Calculated properties

Q: What does r2SCAN+rVV10 give for the etch step (*NH)2(*O)SiF + HF(g) + H2O(g) → (*NH)(*O)SiF2···*NH2 + H2O(g) (HF adding across the Si-N back bond, with H2O as the proton's relay; NH in place of two of the site's O neighbours) on hydroxylated α-cristobalite SiO2(101) surface with a single-silanol density of 4.9 OH/nm² (in-plane supercell area: 1.63 nm2)?
A: The QTAIM charge of the reacting Si atom in the transition state is 3.31 e, the QTAIM charge of the reacting N atom in the transition state is -1.94 e, the QTAIM charge of the reacting F atom in the transition state is -0.82 e and the QTAIM charge of the reacting O atom in the transition state is -1.22 e.